## F12Sb3Sc (Cm)
HSE06 results
computed E_g (direct): 6.27 eV

## AuCuSc2Si2 (P3m1)
r2SCAN results
heat of formation: -0.7 eV/atom